Compound, System, Theory, Remark, Result
amorphous In-Ga-Zn oxide (In:Ga:Zn = 1:4:1), O atom (of those within 4 Å) whose 1s level changes most at an O vacancy holding one H (charge -1; with two electrons trapped on metals), r2SCAN ΔSCF, not checked against measurements; a learned potential made the glass; some sites may ionize in a larger cell; some sites include a lasting rearrangement of the glass; most sites are probably less stable than at charge +1, 1σ scatter in ΔEB(O 1s) over 6 sites 0.35 eV
an isolated pair of neutral Ti and Mo atoms, "lowest electronic state found, head-on collision, by centre-of-mass energy", scalar-relativistic LDA, not checked against measurements, r_min at 1000 eV 0.578 Å; r_min at 3000 eV 0.3984 Å
gaseous YO(OH), name: hydroxooxoyttrium, ωB97X-D3(BJ), -, center-to-ligand d_min(Y–O) 1.818 Å; maximum centre-to-ligand Y–O distance 2.066 Å; angle subtended at Y by two O atoms 119 °
"Si(111), with one H on each top Si atom", "band of the antisymmetric deformation of CH3 bonded to Si (6 modes per cell) at the reacting site after the step Si-H* + SiMe3(NMe2) → Si-SiMe3* + HNMe2, 1.2 nm² cell", PBEsol, the product may have lower forms, intensity-weighted ⟨ν̃_harm⟩ 1371 cm^-1
the gas-phase ligand exchange GaF3 + SiH2Cl2 → GaHF2 + SiHCl2F, -, PW6B95-D3(BJ)//ωB97X-D3(BJ), not checked against measurements, activation enthalpy ΔH‡ at 298 K for the singlet pathway from isolated reactants 0.3 kJ/mol
the first transition state in the aqueous cleavage of the Si-N bond of Si(NHSiH3)2F-NHSiH3 (a cluster model of silicon nitride) by water, "3 further explicit waters, in pure water, associative path; at this point: Si-O forms", B3LYP-D4/C-PCM, -, length of the Si–N bond to the leaving group 1.708 Å; imaginary frequency magnitude 38 cm^-1; length of the forming Si–O bond 2.677 Å; attack angle relative to the bond to the leaving group 81 °
gas-phase reaction e + CBr → Br⁺ + C + 2e, -, ωB97M-V//ωB97X-D3(BJ), not checked against measurements, minimum energy thermochemically required for the reaction at 0 K 15.03 eV
NiCp adsorbed on Al/Ni-terminated NiAl(110) precovered with 1.8 Ni(Cp) per nm², 1.64 nm² cell, rev-vdW-DF2, this method missed its lab check on clean surfaces; the clean surface's cell may differ in width, change in adsorption energy relative to the clean surface (positive = weaker binding) 0.10 eV